With r²SCAN+U, we obtain for Ag2CdNiO4 (#13) a ρ_calc of 7.23 g/cm^3 and a decomposition energy ΔE_d (compound minus competing phases) of 61 meV atom⁻¹. With DFT (r2SCAN), we obtain for Ti4TaN4 (#87) a width of the photon-energy interval showing hyperbolic behaviour of 0.00 eV, a C* (CIE L*C*h) of 6, a CIE 1976 lightness (L*) of 85, a colour coordinate a* of -1, a b* color value (+ yellow, − blue) of 6 and a minimum plasma energy over polarizations of 2.83 eV. With Meep, on r²SCAN, we obtain for W12Si23Bi4As (#129) an extinction ratio of the wire-grid polariser at a wavelength of 365 nm of 47.8 dB and a wire-grid polarizer transmittance at 365 nm of 60 %. Calculations on Cs2Au (I4/mmm) with r²SCAN, from the optical spectrum yield a free-carrier plasma energy of 2.14 eV. Calculations on Ho2Ir (#62) with DFT (r2SCAN) yield a V/N of 24 Å³ per atom. Calculations on Mn4FeCoAs4 (#23) with DFT (r2SCAN) yield a largest site-resolved magnetic moment of 3.87 μB, a saturation magnetic polarisation J_s of 0.00 T, a Fermi-level spin polarization magnitude of 0.00 % and a lowest energy among non-FM spin configurations, referenced to FM of -243 meV per magnetic atom. Calculations on ZrW3O8 (#156) (temperature: 300, mass of: Zr, mass: 183.8) with Boltzmann equation in r²SCAN+U, with Zr's mass set to 183.8 yield an orientation-averaged phonon thermal conductivity at 300 K from the Boltzmann transport equation using r²SCAN+U and a modified mass for one element of 11.69 W m⁻¹ K⁻¹, a phonon thermal conductivity κ_ph in the best heat-conducting direction at 300 K with the mass of one atomic species altered (Boltzmann transport, r2SCAN with a Hubbard U correction) of 13.27 W m⁻¹ K⁻¹, a smallest principal value of the lattice thermal conductivity tensor at 300 K from the Boltzmann transport equation with r²SCAN+U and a modified mass for one element of 8.53 W m⁻¹ K⁻¹, a r²SCAN+U Boltzmann-transport phonon thermal conductivity anisotropy factor (maximum/minimum) at 300 K with one element's atomic mass altered of 1.56, an average κ_L without isotope scattering at 300 K (r2SCAN+U BTE, one element's mass changed) of 11.91 W m⁻¹ K⁻¹ and an average frequency-normalised phonon broadening at 300 K from Boltzmann transport in r2SCAN+U with a modified mass for one element of 0.87 %. With DFT (r2SCAN), we obtain for HfZr3N4 (#164) a V/N of 12 Å³ per atom. With r²SCAN+rVV10, we obtain for the (100) surface of Li4CuAgSb2 (#51) a surface energy per unit area of 0.5 J m⁻². With Boltzmann equation in PET-MAD, on a structure that the potential relaxed and DFT didn't, we obtain for RbCuO (#142) (temperature: 300) a wave-like tunneling fraction of κ_L at 300 K from the Boltzmann transport equation with a machine learning potential of 43.26 %, a four-phonon scattering fraction for heat-carrying phonons at 300 K (BTE, MLIP) of 24.2 %, a phonon MFP at 50% of cumulative κ_L at 300 K from the Boltzmann transport equation with an MLIP of 10.4 nm, a κ_ph(300 K) along a from Boltzmann transport with a machine-learned force field of 0.49 W m⁻¹ K⁻¹, a bb component of the lattice thermal conductivity tensor at 300 K (BTE with MLIP force constants) of 0.49 W m⁻¹ K⁻¹ and a κ_ph ∥ c (300 K, BTE, ML potential) of 0.83 W m⁻¹ K⁻¹. Calculations on Cd2GeSiP4 (I-4) (start: r²SCAN) with G0W0 from r²SCAN yield a lowest direct r2SCAN+G0W0 bandgap of 2.21 eV and an energy difference between the lowest direct and fundamental quasiparticle gaps (G₀W₀, r²SCAN starting point) of 0.05 eV. With DFT (PBEsol), we obtain for La4NdRu4As2P2O6 (#139) an e-ph-limited resistivity at 300 K, minimised over current direction of 21.21 μΩ·cm, a ratio of the resistivity along the least conductive direction to that along the most conductive of 527.11, a Ziman resistivity ρ_e-ph at T = 77 K of 4.07 μΩ·cm, a phonon-limited temperature coefficient of resistivity α (300 K) of 0.386 % per K, a Drude relaxation time at 300 K of 23.0 fs and a DFT-PBEsol intraband plasma frequency of 2.59 eV. Calculations on the (331) surface of MnFeSi2 (#225) with DFT (r2SCAN) yield an electron work function of 4.3 eV. With DFT (r2SCAN), we obtain for SrIn2P2 (P63/mmc) a ρ_calc of 4.77 g/cm^3, a decomposition energy ΔE_d (compound minus competing phases) of -72 meV atom⁻¹ and a cohesive energy (E_coh) of 3.46 eV per atom. Calculations on Nd7ThB48 (#221) with DFT (r2SCAN) yield a transparency bandwidth above the lowest plasmon energy of 0.00 eV, a width of the photon-energy interval showing hyperbolic behaviour of 0.00 eV, a C* (CIE L*C*h) of 28, a CIE 1976 lightness (L*) of 44, a colour coordinate a* of 16 and a b* color value (+ yellow, − blue) of -23. With DFT (r2SCAN), we obtain for Fe5Ge2Te2 (#164) a ρ_calc of 7.10 g/cm^3, a cohesive energy (E_coh) of 3.99 eV per atom and an electronic density of states at the Fermi level N(E_F) of 0.401 per eV per atom.